crystal & space group & system & method & remark & surface energy γ [J/m^2] & measured \\
\hline
B2 nickel monoaluminide & - & (110) slab, 12.2 Å film & DFT (PBEsol) & - & 1.80 & - \\
Zr2Ni & I4/mcm & (101) surface, 6.0 Å film & r2SCAN meta-GGA & - & 1.86 & - \\
wurtzite lithium iodide & - & (10-10) slab, 11.9 Å film & PBE+D3(BJ) & - & 0.25 & - \\
LiYGa$_{4}$ & P-6m2, no. 187 & (11-20) slab, 8.7 Å film & DFT (PBE) & - & 1.04 & - \\
TaSiC2 & R3m & (11-20) surface, 8.0 Å film & DFT (PBE) & doubtful: it includes the strain energy of another functional's geometry & 1.98 & - \\
VWGe$_{2}$Si$_{2}$ & Cmmm, no. 65 & (010) slab, 16.1 Å film & DFT (PBE) & - & 1.65 & - \\
SiC & R-3m & (11-20) surface, 9.3 Å film & Tersoff (force field) & - & 2.30 & SiC (hexagonal, P63mc): mean surface energy 3 J/m² \\
PbCl$_{2}$ (lead chloride) & Fm-3m, no. 225 & (110) slab, 7.3 Å film & LDA (VWN) & doubtful: it includes the strain energy of another functional's geometry & 0.31 & - \\
Co$_{2}$AlSi$_{2}$ & P-3m1, no. 164 & (11-20) slab, 3.9 Å film & DFT (PBE) & doubtful: it includes the strain energy of another functional's geometry & 1.74 & - \\
2-manganese tetraphosphide & - & (010) slab, 5.4 Å film & DFT (PBEsol) & doubtful & 1.15 & - \\
zinc-blende InP & F-43m & (110) surface, 12.5 Å film & DFT (PBE) & doubtful: it includes the strain energy of another functional's geometry & 0.62 & surface energy 0.86 J/m² ((110) face, fracture surface energy) \\
rock-salt aluminum nitride & - & (001) slab, 8.1 Å film & DFT (PBE) & doubtful: it includes the strain energy of another functional's geometry & 1.23 & - \\
Fe3Co & Cmmm & (010) surface, 6.0 Å film & MACE-MPA-0 (machine-learned potential) & - & 2.42 & - \\
MoAl$_{5}$ & P6$_{3}$22, no. 182 & (10-10) slab, 8.5 Å film & MACE-MPA-0 (machine-learned potential) & - & 1.93 & - \\
chalcopyrite copper gallium diselenide & - & (110) slab, 3.9 Å film & DFT-LDA & - & 0.47 & - \\
Fe6Co5Ni & Cmmm & (010) surface, 17.8 Å film & PET-OMat-S (machine-learned potential) & - & 2.28 & - \\
PtSTe & P3m1, no. 156 & (11-20) slab, 7.7 Å film & DFT-LDA & doubtful: it includes the strain energy of another functional's geometry & 1.24 & - \\
WCr$_{2}$Si$_{6}$ & C222, no. 21 & (001) slab, 19.2 Å film & DFT (PBEsol) & doubtful & 2.10 & - \\
AlAs (aluminum arsenide) & - & (110) slab, 16.2 Å film & DFT (PBE) & - & 0.71 & - \\
B19′ NiTi & - & (010) slab, 8.0 Å film & PET-OMat-S (machine-learned potential) & - & 2.05 & - \\
rutile tin dioxide & P4$_{2}$/mnm, no. 136 & (110) slab, 16.8 Å film & DFT-LDA & doubtful: it includes the strain energy of another functional's geometry & 1.38 & - \\
HfNbCN & P-6m2, no. 187 & (11-20) slab, 7.4 Å film & DFT (PBEsol) & - & 1.84 & - \\
orthorhombic nickel germanide & - & (100) slab, 10.8 Å film & r2SCAN meta-GGA & - & 1.97 & - \\
Si$_{2}$CGe & R3m, no. 160 & (11-20) slab, 6.7 Å film & DFT (PBEsol) & - & 0.74 & - \\